Simulation summary

Compound, Symmetry, Method, m(Ir) [Bohr magnetons]
Co5Ir4, I4/mmm, DFT (r2SCAN), 0.26